Computed values

[r2SCAN+rVV10+SOC] UO₂F₂ (uranium difluoride dioxide) (space group R3̄m), 2D slab, 3 layers: electron affinity χ = 6.82 eV
[AK13] chalcopyrite copper indium disulfide (space group I4̄2d): calculated widest band gap in the vicinity of the Fermi level = 0.897 eV, calculated energy gap between occupied and unoccupied states = 0.897 eV [experiment: band gap 1.5 eV (tetragonal, direct)]
[r2SCAN] Cu₂Ni₃Co, (0001) thin film, about 12 Å thick, with Ru for the outermost Ni: work function φ = 5.53 eV
[PBEsol] ScNbO₄ (scandium orthoniobate) (space group Cmmm): a-axis length = 6.647 Å, unit-cell parameter b = 6.833 Å, c-axis length = 3.110 Å, ρ = 4.745 g/cc, average nearest-neighbor distance = 1.992 Å, average bond length from Nb to its 6 closest atoms = 1.992 Å
[r2SCAN] Sc₃Te₄ (space group Pbam), Teᵢ×, 28-atom cell, Sc-rich: ΔEf = 4.61 eV
[LDA] TiAu2Al (space group Fm-3m), (110) surface, 11.3 Å film: work function φ = 4.86 eV
[PET-OMAD-S (machine-learned potential)] TlLiKSb (space group R3m): volume = 31.2 Å^3/atom
[r2SCAN+SOC] Ag₅Pd₂La₄ (space group P2/m), (100) face, 14.8 Å film: work function φ = 3.51 eV
[HSE06] Ag₂BaGe₂, (100) thin film, about 9 Å thick, with Au for the outermost Ag (remark: doubtful): density of states within about 0.2 eV of the Fermi energy = 0.409 states/eV per atom
[r2SCAN] Tl2MnSnCl6 (space group R-3), (11-20) surface, 3.7 Å film (remark: not the ground state): magnetic moment = 0.50 Bohr magnetons per atom
[PBEsol+DMFT] Fe₂Si (diiron silicide) (space group P4/mmm), (101) face, 10.5 Å film: largest persistent d-electron local moment in the paramagnet = 2.263 μ_B, largest instantaneous d-electron local moment = 2.607 μ_B
[r2SCAN+rVV10] Ni₄PtMn₃ (space group Cmmm): volume = 12.3 Å^3/atom
[r2SCAN] AlVNb₆ (space group Pm3̄): density of states within about 0.4 eV of the Fermi energy = 1.020 states/eV per atom
[r2SCAN] LiNbO3-type ZnSnO3, Re incorporated on the Sn sublattice, substitution level 1/8 (remark: doubtful): largest atomic spin magnetic moment = 1.752 μ_B
[r2SCAN] GaZnTiZr (space group I4̄m2), Li_{Ga}, 20% Li: a-axis length = 4.233 Å, c-axis length = 7.573 Å, mean distance between the dopant and its 12 nearest neighbours = 2.885 Å, per-atom volume change ΔV/V0 = 0.297 %
[r2SCAN+rVV10] YNiO3 (space group Pnma), (100) surface, 8.2 Å film: surface energy per unit area = 1.76 J/m2
[HSEsol] BiAu (space group P6₃/mmc), (101̄0) face, 15.9 Å film (remark: doubtful: it includes the strain energy of another functional's geometry): surface energy per unit area = 0.54 J/m2
[HSE12s] In₄Pd₅Hf (space group P4/mmm), (110) face, 9.4 Å film: calculated band-gap energy = 0.00 eV
[HISS] Ti6C2N (space group P42/mnm): density of states within about 0.4 eV of the Fermi energy = 0.395 states/eV per atom
[PBEsol] ZnPd₆Cr (space group Pmmm), Au_{Zn}, 1 in 4: a-axis length = 3.853 Å, unit-cell parameter b = 3.855 Å, c-axis length = 7.701 Å, mean distance between the dopant and its 12 nearest neighbours = 2.773 Å, per-atom volume change ΔV/V0 = 0.899 %
[HSE06] IrCa₂B (space group R3m), Al_{B}, 1 in 13: density of states within about 0.4 eV of the Fermi energy = 0.433 states/eV per atom
[LDA] Ga₂In₂Se₃S (space group Fmm2) (remark: doubtful: it includes the strain energy of another functional's geometry): E_form = -0.47 eV atom⁻¹
[HSE12s+SOC] Al₂GaInO₆ (space group C2/c), (001) face, 10.4 Å film: electron affinity χ = 4.60 eV
[M11-L] ZnCuPtY₃Mg₃ (space group P3): density of states within about 0.4 eV of the Fermi energy = 0.752 states/eV per atom